DFT results

La4Al2O9 in P2_1/c was studied in r2SCAN shifted to the HSE06 gap, where its refractive index at long wavelengths equals 1.86, its electronic permittivity equals 3.46, its refractive index at 589 nm equals 1.89, its birefringence at long wavelengths equals 0.012, its birefringence at 589 nm equals 0.012 and its Abbe number equals 43.
Pb2FeO2BrCl in Cm was studied in r2SCAN+U+rVV10 shifted to the HSE06 gap, where its refractive index at long wavelengths equals 2.23, its electronic permittivity equals 4.97, its refractive index at 589 nm equals 2.32, its birefringence at long wavelengths equals 0.088, its birefringence at 589 nm equals 0.106 and its Abbe number equals 17.
KBC4O8 in Cmcm was studied in r2SCAN shifted to the HSE06 gap, where its refractive index at long wavelengths equals 1.54, its electronic permittivity equals 2.37, its refractive index at 589 nm equals 1.55, its birefringence at long wavelengths equals 0.249, its birefringence at 589 nm equals 0.264 and its Abbe number equals 52.
Within r2SCAN+U shifted to the HSE06 gap, Na4Co7O14 in P-6 is found to have a refractive index at long wavelengths of 2.35, an electronic permittivity of 5.51, a refractive index at 589 nm of 2.58, a birefringence at long wavelengths of 0.430, a birefringence at 589 nm of 0.589 and an onset of direct absorption at 1 per μm of 2.52 eV.